Simulation summary

Q: What does r2SCAN+U give for K2V2O5 [Cc]?
A: The density is 3.03 g/cm³ and the energy above competing phases is 83 meV/atom.

Task: estimate the r2SCAN result for Ba9P4Br6 [C2/m].
Answer: density 4.06 g/cm³, energy above competing phases 28 meV/atom and cohesive energy 4.03 eV/atom

Task: estimate the r2SCAN+D4 result for Ti2SbTe2 [P-3m1].
Answer: density 6.08 g/cm³, energy above competing phases 81 meV/atom and states at Fermi level 0.58 per eV per atom

Q: What does r2SCAN+rVV10 give for Tl2Hg3Se4 [Pnma]?
A: The density is 8.72 g/cm³, the energy above competing phases is 18 meV/atom and the cohesive energy is 2.29 eV/atom.

Task: estimate the r2SCAN+rVV10 result for Rb2NbCl4F2 [C2/m].
Answer: density 3.24 g/cm³, energy above competing phases -12 meV/atom and cohesive energy 4.18 eV/atom

Q: What does PBE give for BeCrBO4 [C2/m]?
A: The density is 4.03 g/cm³, the energy above competing phases is 129 meV/atom and the cohesive energy is 6.00 eV/atom.

Task: estimate the r2SCAN+rVV10 result for PtBrCl [Cm].
Answer: density 6.99 g/cm³, energy above competing phases 70 meV/atom and cohesive energy 3.35 eV/atom

Q: What does r2SCAN+rVV10 give for NaCu2InI6 [R3]?
A: The density is 5.13 g/cm³, the energy above competing phases is 29 meV/atom and the cohesive energy is 2.65 eV/atom.

Task: estimate the r2SCAN result for SrNb2O6 [Pmm2].
Answer: density 4.89 g/cm³, energy above competing phases 66 meV/atom and cohesive energy 6.59 eV/atom
In the lab, SrNb2O6 (monoclinic, P21/c) shows a density of 5.11 g/cm³ (298 K).

Task: estimate the PBE result for Ba2(NO3)(OH)3 [P-62m].
Answer: density 3.91 g/cm³, energy above competing phases -5 meV/atom and cohesive energy 4.44 eV/atom

Q: What does r2SCAN+rVV10 give for Cs3Mg2ZnBi3 [Pmmn]?
A: The density is 5.77 g/cm³, the energy above competing phases is 16 meV/atom and the cohesive energy is 2.24 eV/atom.

Task: estimate the r2SCAN result for NiS [P42/m].
Answer: density 5.22 g/cm³, cohesive energy 4.23 eV/atom and states at Fermi level 0.06 per eV per atom
In experiments on NiS (millerite, R3m), the density is 5.5 g/cm³ (specific gravity). In experiments on NiS (phase not stated), the cohesive energy is 189 kcal/mol, or 4.1 eV per atom.